Computed values

r2SCAN+rVV10 run on In2SnI4 (Cmmm) finished: calculated Kane parameter Ep for the transition across the lowest direct bandgap = 0.12 eV
r2SCAN+rVV10 run on BaZn2 (P6/mmm) finished: calculated band gap Eg = 0.00 eV
isotropic Eliashberg theory in PBEsol run on BaCu (P63/mmc) finished: superconducting critical temperature Tc from the isotropic Eliashberg equations = 0.0 K
r2SCAN run on Ba2Pt2Si (Immm) finished: density = 9.01 g/cm3, decomposition energy (negative if stable) = 191 meV/atom, atomization energy per atom = 4.83 eV/atom, density of states at the Fermi level = 0.59 per eV per atom